Calculated properties

monoclinic As1 Ru1 Te1 (P2_1/c, monoclinic)
functional: DFT (PBEsol)
V/N: 19.4 Å3/atom

triclinic Cu2 Ge1 Se3 Te1 Zn1 (P1, triclinic)
functional: r2SCAN meta-GGA
remark: doubtful: the gap is so narrow that the bands may be inverted
conduction-band effective mass: 0.05 m₀

triclinic Au4 Br3 Cl1 Se4 (P1, triclinic)
functional: HSE06+D3(BJ)
transverse elastic wave velocity in the polycrystal: 1.300 km s⁻¹
ΘD (elastic): 145.4 K

orthorhombic Ba1 Cu4 P2 (Cmmm, orthorhombic)
functional: HSE06 hybrid DFT
remark: without LO-TO splitting
maximum zone-center phonon frequency (no LO-TO splitting): 342 cm-1

tetragonal Ge1 Hf2 Si1 Y2 (P4mm, tetragonal)
functional: PET-OMat-S (machine-learned potential)
V/N: 22.5 Å3/atom

tetragonal Au1 Cu1 Ge2 Sr1 (I-4m2, tetragonal), +2.25% (001) biaxial strain, out-of-plane dimension fixed
functional: HSE12
mean density of states in a window of roughly ±0.2 eV centred on EF: 0.269 states/eV per atom
energy difference ΔE with respect to the unstrained lattice: 9.997 meV atom⁻¹
average in-plane normal stress (+ tensile, − compressive): 3.335 GPa

tetragonal Lu1 Nb1 O8 Si2 (I-4, tetragonal)
functional: DFT (PBEsol)
elastic stiffness c13: 144.8 GPa
elastic stiffness c33: 306.8 GPa
elastic stiffness c44: 82.04 GPa
Hill-averaged Poisson ratio: 0.307
longitudinal acoustic velocity (polycrystalline average): 7.544 km s⁻¹
transverse elastic wave velocity in the polycrystal: 3.983 km s⁻¹

Sc2AuAl (P4/mmm)
functional: r2SCAN meta-GGA
basal-plane ρλ: 17.82 10⁻¹⁶ Ω m²
(ρλ)_c: 10.82 10⁻¹⁶ Ω m²

tetragonal Al1 Ga1 Na2 S4 (I-4, tetragonal)
functional: HSE06 hybrid DFT
E_f: -1.20 eV/atom

Ra2LaOsO6 (Fm-3m)
functional: HSE06 hybrid DFT
remark: not the ground state
E_f: -2.43 eV/atom

AuC2N3 (Cmcm), -1.2% biaxial strain in the (001) plane
functional: HSE06+D3
longest Au–neighbour distance in the first coordination sphere: 1.955 Å
out-of-plane strain normal to (001): 0.228 %

antiperovskite Ti3InN, uniaxial strain ε = +4.5% along [001]
functional: DFT (PBEsol)
V/N: 14.4 Å3/atom